Calculated properties

Calculations on Pt3TeSe5 (R3) with r2SCAN+D3(BJ) yield a formation energy per atom of -0.43 eV per atom.
With r²SCAN, we obtain for Y4Si5Ge (C2/m) a formation energy per atom of -0.73 eV per atom.
With GGA-PBEsol, we obtain for Au$_{3}$Ag$_{2}$In$_{2}$ intermetallic (P$\bar{1}$) (remark: doubtful: it relaxed to a cell whose proportions differ from the given one's by over 8%) a formation energy per atom of -0.12 eV per atom.
Calculations on zirconium tin selenide (ZrSnSe$_{4}$) (P2$_{1}$/m) with r2SCAN+D3(BJ) yield a formation energy per atom of -0.98 eV per atom.
With r²SCAN, we obtain for Sc5InSb2Te4 (P1) a formation energy per atom of -1.10 eV per atom.
With r²SCAN, we obtain for Cu$_{2}$SiSeTe$_{2}$ (Cmc2$_{1}$) a formation energy per atom of -0.16 eV per atom.
With GGA-PBEsol, we obtain for Hf$_{2}$Ir intermetallic (Fd$\bar{3}$m) a formation energy per atom of -0.67 eV per atom.
With PET-MAD-S 1.6 (machine-learned potential), we obtain for Ta$_{4}$SnC$_{2}$P (P$\bar{6}$m2) a formation energy per atom of -0.66 eV per atom.
Calculations on LaB$_{4}$C$_{4}$ (P$\bar{6}$m2) with optPBE-vdW yield a formation energy per atom of -0.21 eV per atom.
Calculations on ordered CuSe$_{0.5}$Te$_{0.5}$ (I$\bar{4}$2d) with rSCAN yield a formation energy per atom of -0.12 eV per atom.
Calculations on Fe2Pt4Pd3 (C2/m) with GGA-PBEsol yield a formation energy per atom of -0.15 eV per atom.
Calculations on HfTa$_{4}$C$_{3}$N (Cm) with r²SCAN yield a formation energy per atom of -0.88 eV per atom.
Calculations on ordered PbS$_{0.5}$Se$_{0.5}$ (Fmmm) with r²SCAN yield a formation energy per atom of -0.67 eV per atom.
With PET-MAD-S 1.6 (machine-learned potential), we obtain for Mg$_{2}$Au$_{4}$AgAl intermetallic (R$\bar{3}$m) a formation energy per atom of -0.44 eV per atom.
Calculations on YScNi$_{2}$Zn intermetallic (Imm2) with HSE06 (remark: doubtful: it includes the strain energy of another functional's geometry) yield a formation energy per atom of -0.47 eV per atom.
Calculations on SnTe2 (R-3m) with SCAN+rVV10 yield a formation energy per atom of -0.07 eV per atom.
Calculations on Sc$_{6}$ZnBi$_{2}$ intermetallic (P$\bar{6}$2m) with BEEF-vdW (remark: doubtful: it includes the strain energy of another functional's geometry) yield a formation energy per atom of -0.38 eV per atom.
Calculations on TlHfS$_{2}$F (P2$_{1}$/m) with LDA (remark: doubtful: it includes the strain energy of another functional's geometry) yield a formation energy per atom of -1.84 eV per atom.
Calculations on Ag6GeSO8 (I41/amd) with SevenNet-0+D3(BJ) (machine-learned potential) yield a formation energy per atom of -0.79 eV per atom.
Calculations on barium palladium copper antimonide (BaPdCuSb$_{2}$) (P4/nmm) with r2SCAN+SOC yield a formation energy per atom of -0.72 eV per atom.
With GGA-PBEsol, we obtain for scandium iron indium germanide (Sc$_{3}$FeIn$_{3}$Ge$_{2}$) (P$\bar{6}$2m) a formation energy per atom of -0.48 eV per atom.
Calculations on ordered Hf$_{1.5}$Ti$_{1.5}$Al$_{0.75}$In$_{0.25}$ (Fmm2) with PET-OMAD-S (machine-learned potential) yield a formation energy per atom of -0.19 eV per atom.
With SCAN, we obtain for M'-LuTaO$_{4}$ (remark: doubtful: it includes the strain energy of another functional's geometry) a formation energy per atom of -3.55 eV per atom.
With GGA-PBEsol, we obtain for ordered Sr$_{0.5}$Ca$_{1.5}$Ge (Pmc2$_{1}$) a formation energy per atom of -0.63 eV per atom.
Calculations on Ni4ZnAl (C2/m) with PET-OMat-S (machine-learned potential) yield a formation energy per atom of -0.29 eV per atom.
With GGA-PBEsol, we obtain for Ga3AlSb2As2 (Amm2) a formation energy per atom of -0.20 eV per atom.
Calculations on Sc4Al3N7 (R3m) with r2SCAN+D3(BJ) yield a formation energy per atom of -1.87 eV per atom.
Measurements on MgO (Fm-3m) find a formation enthalpy of -601.7 kJ/mol (298 K, coarse-crystalline). With LDA, we obtain for magnesium oxide (MgO) (P6$_{3}$mc) (remark: doubtful: it includes the strain energy of another functional's geometry) a formation energy per atom of -2.97 eV per atom.
With r2SCAN+SOC, we obtain for SrAuZnSi2 (I-4m2) (remark: doubtful: it includes the strain energy of another functional's geometry) a formation energy per atom of -0.48 eV per atom.
With GGA-PBEsol, we obtain for Hg8S6TeSe (Pm) a formation energy per atom of -0.21 eV per atom.
Calculations on Sc$_{3}$NiZn$_{2}$ intermetallic (P4/mmm) with LDA (remark: doubtful: it includes the strain energy of another functional's geometry) yield a formation energy per atom of -0.42 eV per atom.
Calculations on Cr$_{12}$IrRh$_{3}$ intermetallic (Fm$\bar{3}$) with GGA-PBEsol yield a formation energy per atom of 0.03 eV per atom.